## Sr3MoO6 (R-3), at 300 K
r2SCAN results
κL along a: 5.6 W/m·K
κ_lat (b axis): 5.6 W/m·K
lattice thermal conductivity along the c axis: 4.6 W/m·K

## Pd₃Rb₂S₄ (Fmmm, #69)
r2SCAN results
static dielectric constant κ: 9.6

## NiGeB₂O₆ (R-3, #148), at 600 K
r²SCAN+U results
upper cut-off frequency enclosing 50% of the integrated spectral thermal conductivity κ(ω) for 100 nm grains: 135 cm^-1
upper cut-off frequency enclosing 90% of the integrated spectral thermal conductivity κ(ω) for 100 nm grains: 330 cm^-1

## ZnInGaTe4 (I-4), electrons
HSE06+SOC results
maximum power factor per unit relaxation time (PF/τ) at room temperature: 8.3 ×10¹⁰ W/(m K² s)
maximum power factor per unit relaxation time (PF/τ) at 600 K: 29 ×10¹⁰ W/(m K² s)
maximum power factor per unit relaxation time (PF/τ) at 900 K: 54 ×10¹⁰ W/(m K² s)

## PtSr₂O₃ (Immm, #71), p-type carriers
HSE06+SOC results
900 K Seebeck coefficient when doped to 1e+18 carriers per cubic centimeter: 792 μV K⁻¹
900 K Seebeck coefficient when doped to 1e+19 carriers per cubic centimeter: 593 μV K⁻¹
900 K Seebeck coefficient when doped to 1e+20 carriers per cubic centimeter: 394 μV K⁻¹
900 K Seebeck coefficient when doped to 1e+21 carriers per cubic centimeter: 192 μV K⁻¹

## BeCdTe₂ (I-42d, #122)
r²SCAN and r²SCAN+rVV10 results
remark: signs depend on the cell's orientation
Pockels tensor component r63 (electronic part): -2.27 pm/V
Pockels tensor component r41 (electronic part): -2.44 pm/V

## Mg3V2O8 (Cmce), at 600 K
r2SCAN results
phonon thermal conductivity: 4.8 W/m·K
monoisotopic lattice thermal conductivity: 4.8 W/m·K
κ_lat (grain size 100 nm): 3.8 W/m·K
phonon thermal diffusivity Dph: 1.4 mm²/s
constant-volume volumetric heat capacity ρc_v: 3.40 MJ/(m³ K)
heat-capacity-weighted anharmonic phonon linewidth as a percentage of frequency: 3.3

## SmOF (R-3m)
r2SCAN results
optical permittivity ε_opt: 3.34
ionic contribution to the dielectric constant: 9.03
index of refraction (n): 1.83
birefringence Δn: 0.070
sub-bandgap reflectance: 0.086
clamped-ion polarisability: 4.45 Å³ per formula unit
experimental value: SmOF (phase not stated): refractive index = 1.82 (at 589 nm)